Simulation summary

r2SCAN meta-GGA run on Be16C3N7 [R-3m] finished: magnetic moment per atom = 0.0 μB per atom